rutile SnO2 in P42/mnm | DD-RSH-CAM | calculated widest band gap in the vicinity of the Fermi level: 4.399 eV | calculated highest occupied to lowest unoccupied eigenvalue gap: 4.399 eV [experiment: band gap 3.7 eV (rutile)]
β-MoB₂ in R-3m, magnesium-for-molybdenum substitution (MgMo), 1 out of 8 | DFT-r2SCAN | DOS within ~0.4 eV of EF: 0.222 states/eV per atom
CaPdIn5 in P4/mmm, neutral Ca vacancy, 28-atom cell, from the pure elements | DFT-r2SCAN (remark: doubtful) | E_f: 2.0 eV
Hf3VFe8 in R3m, neutral Hf vacancy (next to 12 Fe, 1 Hf and 3 V), 36-atom cell, from the pure elements | DFT-r2SCAN (remark: doubtful) | E_f: 3.5 eV
tetragonal VO₂(100) surface in I4/m, 15.0 Å thick film | DFT-r2SCAN | DOS within ~0.2 eV of EF: 0.402 states/eV per atom | spin polarization near the Fermi level: 100 % | largest local spin magnetic moment μ_spin: 1.104 μ_B
tetragonal WIr₅Al₄(110) surface in P4/mmm, 8.2 Å thick film | DFT-HSE06 (remark: doubtful: it includes the strain energy of another functional's geometry) | surface energy σ: 2.6 J/m²
rhombohedral TiCu₉In₂ in R-3m, lead-for-indium substitution (PbIn), 1 out of 8 | r2SCAN+rVV10 (remark: doubtful) | substitution energy E_sub: 0.8 eV
monoclinic ordered GaSe₀.₇₅S₀.₂₅ in Cm | rev-vdW-DF2 | harmonic mean of the directional hole effective masses: 0.247 m_0
Pd3In2As in Cmc21, (100) surface, 17.4 Å film | DFT-HSE06 (remark: doubtful: the cells may differ in a second way, such as a distortion that only some of them made, so their differences needn't come from the stated change) | DOS within ~0.2 eV of EF: 0.276 states/eV per atom
tetragonal ZrTiSi(100) surface in P4/nmm, 7.5 Å thick film | BEEF-vdW | E_vac − EF: 3.9 eV
cubic Mg₂Rh₆C in Fm-3m, germanium-for-carbon substitution (GeC), 1 out of 4 | DFT (LDA) (remark: doubtful: it includes the strain energy of another functional's geometry) | substitution energy E_sub: 2.0 eV
CuAl2-type Cr₂B, gallium-for-boron substitution (GaB), 1 out of 8 | DFT-r2SCAN | substitution energy E_sub: 3.4 eV